Relaxed structures from a DFT study of O on S's site at the intrinsic stacking fault on (111) in ZnS (F-43m)

They can include metastable forms and reference structures, such as a clean host or a free molecule. Learned potentials proposed many of the starting structures, and made any amorphous part.

A guest at one site (OS95Zn96), relaxed in r2SCAN:
192
Lattice="11.4345 -6.6017 0 0 13.2034 0 0 0 24.9151" pbc="T T T"
Zn 9.528 -3.306 -0.002
Zn 3.806 0.005 -0.002
Zn 7.623 0.001 0.001
Zn 1.907 3.296 -0.002
Zn 9.535 3.304 -0.002
Zn 3.811 6.603 0.001
Zn 7.628 6.607 -0.002
Zn 1.9 9.906 -0.002
Zn 0 0.001 0.276
S 9.568 -3.368 2.327
S 5.707 -3.294 2.324
O 0 0.001 2.325
S 3.733 0.001 2.327
S 7.623 0.001 2.335
S 1.867 3.234 2.327
S 5.727 3.308 2.324
S 9.568 3.37 2.327
S 0 6.591 2.324
S 3.812 6.603 2.335
S 7.702 6.603 2.327
S 1.866 9.972 2.327
Zn 1.677 -0.967 3.005
Zn 0 1.938 3.005
Zn 9.757 5.635 3.005
Zn 7.618 -4.397 3.091
Zn 5.675 -1.084 3.092
Zn 9.537 -1.144 3.092
Zn 3.816 2.204 3.091
Zn 7.658 2.231 3.092
Zn 1.898 5.458 3.092
Zn 5.76 5.518 3.092
Zn 0 8.798 3.091
Zn 3.777 8.832 3.092
S 7.62 -4.399 5.429
S 1.864 -1.075 5.36
S 5.706 -1.09 5.425
S 9.527 -1.114 5.425
S 0 2.153 5.36
S 3.814 2.203 5.429
S 7.637 2.207 5.425
S 1.908 5.488 5.425
S 5.729 5.512 5.425
S 9.571 5.527 5.36
S 0 8.8 5.429
S 3.798 8.809 5.425
Zn 9.533 -5.503 6.202
Zn 3.776 -2.179 6.162
Zn 7.611 -2.199 6.203
Zn 1.902 1.099 6.202
Zn 5.724 1.112 6.203
Zn 9.535 1.091 6.203
Zn 0 4.362 6.162
Zn 3.824 4.402 6.203
Zn 7.658 4.423 6.162
Zn 1.9 7.692 6.203
Zn 5.711 7.714 6.203
Zn 0 11.008 6.202
S 9.53 -5.501 8.533
S 3.798 -2.191 8.51
S 7.618 -2.198 8.539
S 1.905 1.101 8.533
S 5.721 1.105 8.539
S 9.53 1.096 8.539
S 0 4.386 8.51
S 3.817 4.403 8.539
S 7.637 4.41 8.51
S 1.904 7.698 8.539
S 5.714 7.707 8.539
S 0 11.005 8.533
Zn 5.703 -3.292 9.311
Zn 9.528 -3.3 9.317
Zn 0 0.001 9.321
Zn 3.812 0.002 9.317
Zn 7.623 0.001 9.324
Zn 1.907 3.302 9.317
Zn 5.731 3.31 9.311
Zn 9.529 3.301 9.317
Zn 0 6.587 9.311
Zn 3.812 6.603 9.324
Zn 7.622 6.604 9.317
Zn 1.906 9.903 9.317
S 5.713 -3.297 11.655
S 9.529 -3.3 11.659
S 0 0.001 11.662
S 3.811 0.001 11.659
S 7.623 0.001 11.664
S 1.905 3.302 11.659
S 5.722 3.305 11.655
S 9.529 3.302 11.659
S 0 6.598 11.655
S 3.811 6.603 11.664
S 7.623 6.602 11.659
S 1.906 9.904 11.659
Zn 9.528 -5.5 12.448
Zn 7.621 -2.201 12.446
Zn 1.906 1.102 12.448
Zn 5.717 1.104 12.446
Zn 9.531 1.101 12.445
Zn 3.813 4.4 12.446
Zn 1.903 7.702 12.445
Zn 5.718 7.706 12.446
Zn 0 11.003 12.448
Zn 3.81 -2.199 12.452
Zn 0 4.401 12.452
Zn 7.624 4.403 12.452
S 9.529 -5.501 14.789
S 3.813 -2.2 14.792
S 7.624 -2.201 14.787
S 1.905 1.101 14.789
S 5.715 1.101 14.787
S 9.53 1.103 14.787
S 0 4.404 14.793
S 3.81 4.401 14.787
S 7.621 4.401 14.793
S 1.905 7.705 14.787
S 5.719 7.703 14.787
S 0 11.004 14.789
Zn 5.72 -3.302 15.574
Zn 9.529 -3.301 15.574
Zn 0 0.001 15.573
Zn 3.811 0.001 15.574
Zn 7.623 0.001 15.565
Zn 1.906 3.301 15.574
Zn 5.714 3.3 15.574
Zn 9.529 3.302 15.574
Zn 0 6.606 15.574
Zn 3.811 6.603 15.565
Zn 7.624 6.603 15.574
Zn 1.905 9.904 15.574
S 5.726 -3.305 17.912
S 9.531 -3.3 17.912
S 0 0.001 17.911
S 3.81 -0.001 17.912
S 7.623 0.001 17.902
S 1.904 3.301 17.912
S 5.708 3.297 17.912
S 9.528 3.304 17.912
S 0 6.613 17.912
S 3.811 6.603 17.902
S 7.624 6.601 17.912
S 1.906 9.906 17.912
Zn 7.632 -4.405 18.705
Zn 1.904 -1.098 18.698
Zn 5.719 -1.101 18.684
Zn 9.53 -1.097 18.684
Zn 0 2.199 18.698
Zn 3.803 2.197 18.705
Zn 7.62 2.201 18.684
Zn 1.905 5.505 18.684
Zn 5.715 5.5 18.684
Zn 9.531 5.504 18.698
Zn 0 8.813 18.705
Zn 3.814 8.803 18.684
S 7.644 -4.412 21.046
S 1.904 -1.099 21.037
S 5.721 -1.103 21.02
S 9.53 -1.094 21.02
S 0 2.2 21.037
S 3.791 2.19 21.046
S 7.618 2.2 21.02
S 1.904 5.508 21.02
S 5.713 5.499 21.02
S 9.53 5.503 21.037
S 0 8.827 21.046
S 3.817 8.802 21.02
Zn 3.815 -2.202 21.801
Zn 7.628 -2.202 21.801
Zn 5.713 1.098 21.801
Zn 9.528 1.107 21.801
Zn 0 4.406 21.801
Zn 3.806 4.4 21.801
Zn 7.619 4.4 21.801
Zn 1.906 7.709 21.801
Zn 5.722 7.7 21.801
Zn 9.552 -5.514 21.852
Zn 1.882 1.088 21.852
Zn 0 11.031 21.852
S 3.811 -2.199 24.133
S 7.628 -2.201 24.136
S 5.713 1.098 24.136
S 9.527 1.106 24.136
S 0 4.402 24.133
S 3.807 4.401 24.136
S 7.624 4.403 24.133
S 1.907 7.708 24.136
S 5.721 7.7 24.136
S 9.573 -5.526 24.201
S 1.861 1.076 24.201
S 0 11.055 24.201
Zn 5.716 -3.299 24.906
Zn 5.718 3.302 24.906
Zn 0 6.602 24.906

A guest at one site (OS95Zn96), relaxed in r2SCAN:
192
Lattice="11.4345 -6.6017 0 0 13.2034 0 0 0 24.9151" pbc="T T T"
S 0.042 0.025 2.247
S 3.77 0.025 2.247
S 1.906 3.253 2.247
S 9.526 -3.299 2.317
S 7.612 0.01 2.312
S 11.432 -0.014 2.313
S 5.72 3.303 2.317
S 9.543 3.307 2.313
S 3.814 6.588 2.313
S 7.635 6.612 2.313
S 1.906 9.9 2.317
S 5.704 9.908 2.313
Zn 5.682 -1.079 3.049
Zn 1.906 5.461 3.049
Zn 9.564 5.522 3.049
Zn 7.617 -4.39 3.091
Zn 1.906 -1.095 3.089
Zn 9.517 -1.099 3.091
Zn 0.004 2.199 3.089
Zn 3.808 2.199 3.089
Zn 7.63 2.212 3.091
Zn 5.73 5.502 3.091
Zn 0.006 8.792 3.091
Zn 3.806 8.792 3.091
S 7.619 -4.397 5.427
S 1.906 -1.099 5.421
S 5.703 -1.092 5.398
S 9.524 -1.098 5.427
S 0.001 2.201 5.421
S 3.811 2.201 5.421
S 7.627 2.205 5.427
S 1.906 5.486 5.398
S 5.723 5.504 5.427
S 9.543 5.51 5.398
S 0.001 8.797 5.427
S 3.81 8.797 5.427
Zn 9.528 -5.5 6.2
Zn 3.812 -2.201 6.2
Zn 7.609 -2.192 6.195
Zn 1.906 1.101 6.204
Zn 5.719 1.102 6.2
Zn 9.529 1.101 6.21
Zn -0.001 4.402 6.2
Zn 3.813 4.402 6.2
Zn 7.638 4.41 6.195
Zn 1.906 7.686 6.195
Zn 5.717 7.703 6.21
Zn 0 11.002 6.2
S 9.529 -5.501 8.538
S 3.812 -2.2 8.538
S 7.619 -2.197 8.535
S 1.906 1.101 8.541
S 5.717 1.101 8.538
S 9.529 1.101 8.546
S 0 4.402 8.538
S 3.812 4.402 8.538
S 7.628 4.404 8.535
S 1.906 7.697 8.535
S 5.717 7.703 8.546
S 0 11.004 8.538
Zn 5.717 -3.299 9.328
Zn 9.526 -3.299 9.321
Zn 0 0.001 9.326
Zn 3.812 0.001 9.326
Zn 7.622 0 9.328
Zn 1.906 3.302 9.326
Zn 5.72 3.303 9.321
Zn 9.53 3.303 9.328
Zn 0.001 6.601 9.328
Zn 3.811 6.601 9.328
Zn 7.625 6.602 9.328
Zn 1.906 9.9 9.321
S 5.718 -3.298 11.669
S 9.53 -3.301 11.664
S 0 0.001 11.668
S 3.811 0.001 11.668
S 7.622 -0.001 11.669
S 1.906 3.301 11.668
S 5.717 3.301 11.664
S 9.529 3.303 11.669
S 0.002 6.602 11.669
S 3.81 6.602 11.669
S 7.625 6.601 11.669
S 1.906 9.904 11.664
Zn 9.53 -5.5 12.457
Zn 3.81 -2.199 12.457
Zn 7.626 -2.202 12.458
Zn 1.906 1.101 12.456
Zn 5.716 1.102 12.457
Zn 9.529 1.101 12.451
Zn 0 4.4 12.457
Zn 3.812 4.4 12.457
Zn 7.62 4.4 12.458
Zn 1.906 7.706 12.458
Zn 5.717 7.703 12.451
Zn 0.002 11.004 12.457
S 9.531 -5.502 14.798
S 3.812 -2.198 14.798
S 7.632 -2.205 14.799
S 1.906 1.101 14.798
S 5.716 1.099 14.798
S 9.529 1.101 14.791
S 0.002 4.401 14.798
S 3.809 4.401 14.798
S 7.614 4.397 14.799
S 1.906 7.713 14.799
S 5.717 7.703 14.791
S 0 11.006 14.798
Zn 5.72 -3.3 15.573
Zn 9.538 -3.305 15.593
Zn 0.002 0.002 15.586
Zn 3.81 0.002 15.586
Zn 7.625 -0.002 15.573
Zn 1.906 3.299 15.586
Zn 5.709 3.296 15.593
Zn 9.526 3.301 15.573
Zn 0.001 6.605 15.573
Zn 3.811 6.605 15.573
Zn 7.622 6.6 15.573
Zn 1.906 9.913 15.593
S 5.723 -3.302 17.908
S 9.55 -3.312 17.934
S 0.001 0.001 17.924
S 3.81 0.001 17.924
S 7.627 -0.003 17.908
S 1.906 3.3 17.924
S 5.697 3.289 17.934
S 9.524 3.3 17.908
S 0.001 6.607 17.908
S 3.81 6.607 17.908
S 7.619 6.598 17.908
S 1.906 9.927 17.934
Zn 7.628 -4.404 18.688
Zn 1.906 -1.073 18.74
Zn 5.721 -1.102 18.689
Zn 9.534 -1.102 18.688
Zn 0.024 2.188 18.74
Zn 3.788 2.188 18.74
Zn 7.618 2.198 18.688
Zn 1.906 5.506 18.689
Zn 5.712 5.5 18.688
Zn 9.525 5.5 18.689
Zn -0.001 8.809 18.688
Zn 3.812 8.809 18.688
S 7.627 -4.404 21.024
S 5.717 -1.099 21.021
S 9.534 -1.101 21.024
S 7.619 2.198 21.024
S 1.906 5.501 21.021
S 5.713 5.501 21.024
S 9.53 5.502 21.021
S -0.001 8.808 21.024
S 3.813 8.808 21.024
S 1.906 -1.049 21.089
S 0.044 2.176 21.089
S 3.767 2.176 21.089
Zn 9.534 -5.497 21.801
Zn 3.805 -2.198 21.801
Zn 7.622 -2.2 21.793
Zn 5.712 1.105 21.801
Zn 9.529 1.101 21.804
Zn -0.001 4.395 21.801
Zn 3.813 4.395 21.801
Zn 7.624 4.402 21.793
Zn 1.906 7.702 21.793
Zn 5.717 7.703 21.804
Zn 0.006 11.006 21.801
Zn 1.906 1.101 22.078
S 9.608 -5.5 24.129
S 7.613 -2.194 24.127
S 3.772 -2.132 24.13
O 1.906 1.101 24.127
S 5.639 1.101 24.13
S 9.529 1.101 24.137
S 0.039 4.333 24.129
S 3.773 4.333 24.129
S 7.633 4.408 24.127
S 1.906 7.691 24.127
S 5.717 7.703 24.137
S 0.04 11.071 24.129
Zn 0.229 0.133 24.807
Zn 3.583 0.133 24.807
Zn 1.906 3.038 24.807
Zn 5.683 -3.271 24.895
Zn 9.524 -3.297 24.894
Zn 7.581 0.016 24.895
Zn 5.722 3.304 24.894
Zn 9.564 3.33 24.895
Zn 0.008 6.558 24.895
Zn 3.804 6.558 24.895
Zn 7.666 6.618 24.895
Zn 1.906 9.898 24.894
